Computed values

Within mBEEF, the (110) surface of Pt4CuGa in C2/m (10.8 Å film) (remark: doubtful: it includes the strain energy of another functional's geometry) is found to have a specific surface energy of 1.66 J/m^2. the niobium diphosphide(110) surface in C2/m (12.0 Å thick layer) was studied in HSE06 hybrid DFT (remark: doubtful: it includes the strain energy of another functional's geometry), where its specific surface energy equals 1.75 J/m^2. Within HISS, a (110) slab of Ir-Ni compound IrNi3 in P4/mmm (7.3 Å thick layer) (remark: doubtful: it includes the strain energy of another functional's geometry) is found to have a specific surface energy of 1.13 J/m^2. Within DFT (PBEsol), the (110) surface of CuAu5Sn4 in I4 (17.8 Å film) is found to have a specific surface energy of 0.63 J/m^2. Within r2SCAN meta-GGA, a (100) slab of yttrium antimonide (Y2Sb) in I4/mmm (6.6 Å thick layer) is found to have a specific surface energy of 0.94 J/m^2. The (110) surface of Ca4In2O in I41/amd (8.6 Å film) was studied in HSE06 hybrid DFT (remark: doubtful: it includes the strain energy of another functional's geometry), where its specific surface energy equals 0.80 J/m^2. Within DFT (PBEsol), a (311) slab of lanthanum antimonide (La3Sb) in Pm-3m (8.9 Å thick layer) is found to have a specific surface energy of 0.97 J/m^2. A (110) slab of Zn-Sn compound ZnSn4 in Ccce (11.3 Å thick layer) was studied in HSE06 hybrid DFT (remark: doubtful: it includes the strain energy of another functional's geometry), where its specific surface energy equals 0.33 J/m^2.